{"formula": "C", "case": "Co migration by the interstitial mechanism, diamond-cubic, charge 0, unpaired electrons: 1", "xc": "RPA+ on r2SCAN's orbitals", "energy barrier for migration in three dimensions [eV]": 0.36}
{"formula": "Pb(OH)I", "sg": "Pnma", "case": "N on O's site", "xc": "r2SCAN with HSE06 band edges", "emission linewidth at 300 K for electron capture by the 0 charge state [eV]": 0.45}
{"formula": "rutile germanium(IV) oxide", "case": "Al replacing Ge (AlGe)", "xc": "DD-RSH-CAM", "remark": "further charges may be stable", "zero-phonon line for electron capture in charge state 0 [eV]": 3.71, "Franck-Condon shift dFC for capture of an electron by a center of charge 0 [eV]": 1.56, "average phonon energy for electron capture in charge state 0 [meV]": 63, "Huang–Rhys factor S (lower bound, electron capture, q = 0)": 24.7, "classical barrier for nonradiative electron capture in the 0 charge state [eV]": 0.74, "emission peak energy for radiative electron capture in charge state 0 [eV]": 2.15}
{"formula": "TiBa2S4", "sg": "P21/m", "case": "Nb replacing Ti (NbTi)", "xc": "r2SCAN+rVV10 with HSE06 band edges", "remark": "further charges may be stable", "trap level Et − Ev (+/0) [eV]": 2.46, "donor ionization energy (+/0) [eV]": 0.84}
{"formula": "MgCaGe2O6", "sg": "C2/c", "case": "O monovacancy (VO), site 8f at 0.14 0.26 0.66, in the growth that favours it most", "xc": "r2SCAN with HSE06 band edges", "remark": "further charges may be stable", "formation energy (charge +2, Fermi level at VBM) [eV]": -4.42, "formation energy (charge +1, Fermi level at VBM) [eV]": -1.33, "formation energy (charge 0, Fermi level at VBM) [eV]": 0.63}
{"formula": "Bi2TmO4Br(001) surface", "sg": "P4/mmm", "case": "top layer half a layer of Br, then Bi", "xc": "r2SCAN", "remark": "4f levels left out", "calculated electronic band gap of the surface [eV]": 1.88}
{"formula": "Sr3Al3Ge2SbO14", "sg": "P321", "case": "Ga on Ge's site", "xc": "r2SCAN with HSE06 band edges", "no. of unpaired electrons for defect charge +1": 0.00, "no. of unpaired electrons for defect charge 0": 1, "no. of unpaired electrons for defect charge -1": 0.00}
{"formula": "Ba2AlNbO6", "sg": "Fm-3m", "case": "K on Ba's site", "xc": "r2SCAN with HSE06 band edges", "zero-phonon line for electron capture in charge state 0 [eV]": 4.02, "Franck-Condon shift dFC for capture of an electron by a center of charge 0 [eV]": 0.90, "average phonon energy for electron capture in charge state 0 [meV]": 57, "Huang–Rhys factor S (lower bound, electron capture, q = 0)": 15.6, "classical barrier for nonradiative electron capture in the 0 charge state [eV]": 2.70, "emission peak energy for radiative electron capture in charge state 0 [eV]": 3.12}
{"formula": "Cd2Na14O9", "sg": "P-3", "case": "Co replacing Cd (CoCd)", "xc": "DD-RSH-CAM", "remark": "further charges may be stable", "trap level Et − Ev (3+/+) [eV]": 0.54, "trap depth Ec − Et (3+/+) [eV]": 4.32, "trap level Et − Ev (+/0) [eV]": 2.83, "donor ionization energy (+/0) [eV]": 2.04}
{"formula": "Sc2Se2S", "sg": "C2/m", "case": "Se vacancy", "xc": "DD-RSH-CAM", "remark": "further charges may be stable", "trap level Et − Ev (2+/+) [eV]": 1.75, "trap depth Ec − Et (2+/+) [eV]": 0.05, "trap level Et − Ev (+/0) [eV]": 1.79, "donor ionization energy (+/0) [eV]": 0.01}
{"formula": "Al2Mg2S5", "sg": "P-3m1", "case": "Tm replacing Mg (TmMg), in the growth that favours it most", "xc": "r2SCAN+rVV10 with HSE06 band edges", "formation energy (charge +1, Fermi level at VBM) [eV]": -2.06}
{"formula": "Pt5Ni3(100) surface", "sg": "P4/mmm", "case": "top layer NiPt3, then Ni2Pt2", "xc": "r2SCAN", "workfunction [eV]": 4.77}
{"formula": "V2Zr(10-10) surface", "sg": "P63/mmc", "case": "top layer Zr2V, then 2 V", "xc": "r2SCAN", "γ_surf [J/m^2]": 1.88}
{"formula": "NiCu4Si2S7(-111) surface", "sg": "P1", "case": "top layer Cu, then S and SiS", "xc": "r2SCAN", "workfunction [eV]": 5.49}
{"formula": "monoclinic rubidium tantalate", "case": "Cl replacing O (ClO), site 4i at 0.33 0 0.91, in the growth that favours it most", "xc": "r2SCAN with HSE06 band edges", "E_form (EF at midgap) [eV]": -0.02}
{"formula": "CaGeSiO5", "sg": "C2/c", "case": "Ca-on-Ge antisite defect (CaGe)", "xc": "r2SCAN with HSE06 band edges", "no. of unpaired electrons for defect charge -1": 1, "no. of unpaired electrons for defect charge -2": 0.00}
{"formula": "SnCaI4", "sg": "C2/m", "xc": "HSE06", "calculated monolayer band gap [eV]": 3.12}
{"formula": "Ga3Co2La3(20-1) surface", "sg": "C2/m", "case": "top layer half a layer of La, then LaGa", "xc": "r2SCAN", "direction-averaged surface stress (tensile positive) [N/m]": 0.6}
{"formula": "2H delafossite CuAlO₂", "case": "Sm on the Cu site", "xc": "r2SCAN with HSE06 band edges", "remark": "4f levels left out", "trap level Et − Ev (2+/+) [eV]": 2.33, "trap depth Ec − Et (2+/+) [eV]": 1.16, "trap level Et − Ev (+/0) [eV]": 3.25, "donor ionization energy (+/0) [eV]": 0.24}
{"formula": "3R beta-cuprous thiocyanate", "case": "H at an interstitial site (H_i)", "xc": "r2SCAN with HSE06 band edges", "no. of unpaired electrons for defect charge +1": 0.00, "no. of unpaired electrons for defect charge 0": 1, "no. of unpaired electrons for defect charge -1": 0.00}
{"formula": "Na2ZrGe2O7", "sg": "P-1", "case": "(011) surface, ending in O over Zr", "xc": "r2SCAN", "perpendicular relaxation of the outermost oxygen atoms away from the slab's central plane [Å]": -0.07}
{"formula": "orthorhombic cadmium diphosphide", "case": "C replacing P (CP), site 4a at 0.01 0.73 0.15, in the growth that favours it most", "xc": "r2SCAN with HSE06 band edges", "E_form (EF at midgap) [eV]": 2.14}
{"formula": "Al2Ge2O7", "sg": "C2/c", "case": "N replacing O (NO), site 8f at 0.1 0.08 0.1", "xc": "r2SCAN with HSE06 band edges", "no. of unpaired electrons for defect charge +3": 0.00, "no. of unpaired electrons for defect charge +2": 1, "no. of unpaired electrons for defect charge +1": 0.00, "no. of unpaired electrons for defect charge 0": 1, "no. of unpaired electrons for defect charge -1": 0.00}
{"formula": "Ca4AsNTe", "sg": "Cmcm", "case": "neutral Ca vacancy, site 4c at 0 0.4 0.25, Ca-rich", "xc": "r2SCAN+rVV10", "ΔEf [eV]": 3.29}
{"formula": "Ca0.5Sr3.5IrO6", "sg": "R-3c", "case": "random alloy", "xc": "r2SCAN", "site-averaged size of the atomic-sphere spin moment on iridium [μ_B]": 0.46, "site-averaged size of the atomic-sphere spin moment on oxygen [μ_B]": 0.05}
{"formula": "CuAl0.1Sc0.9O2", "sg": "R-3m", "case": "random alloy", "xc": "HSE06", "Ec(k ≈ (0.46, 0, 1.02)) − E_VBM [eV]": 3.64, "Ec(k ≈ (0.42, 0.13, 0.89)) − E_VBM [eV]": 3.90, "Eg to the CB edge at Γ [eV]": 3.95}
{"formula": "Fe3VZr2(10-11) surface", "sg": "R-3m", "case": "top layer half a layer of Fe, then Zr", "xc": "r2SCAN", "direction-averaged surface stress (tensile positive) [N/m]": 2.4}
{"formula": "Sr3BO3P", "sg": "P63/mmc", "case": "Tb replacing Sr (TbSr), site 2b at 0 0 0.25, in the growth that favours it most", "xc": "r2SCAN with HSE06 band edges", "remark": "further charges may be stable", "formation energy (charge +1, Fermi level at VBM) [eV]": -1.00}
{"formula": "CoV2S4", "sg": "C2/m", "case": "(20-1) surface, ending in S over VS", "xc": "r2SCAN", "workfunction [eV]": 5.25}
{"formula": "V5Ge(010) surface", "sg": "Cmmm", "case": "top layer V, then V and V and, on the other side, top layer VGe, then V", "xc": "r2SCAN", "mean specific surface energy [J/m^2]": 2.05, "average of the principal surface stresses (mean of both faces, tension positive) [N/m]": 1.8}
{"formula": "CsTbZnSe3", "sg": "Cmcm", "case": "Se vacancy, site 8f at 0 0.38 0.56", "xc": "r2SCAN+rVV10 with HSE06 band edges", "remark": "further charges may be stable", "zero-phonon line for electron capture in charge state +1 [eV]": 1.76, "Franck-Condon shift dFC for capture of an electron by a center of charge +1 [eV]": 0.77, "average phonon energy for electron capture in charge state +1 [meV]": 16, "Huang–Rhys factor S (lower bound, electron capture, q = +1)": 47.4, "classical barrier for nonradiative electron capture in the +1 charge state [eV]": 0.32, "emission peak energy for radiative electron capture in charge state +1 [eV]": 0.99}
{"formula": "scandium monogermanide(001) surface", "sg": "Cmcm", "case": "top layer ScGe, then ScGe", "xc": "r2SCAN", "workfunction [eV]": 3.70}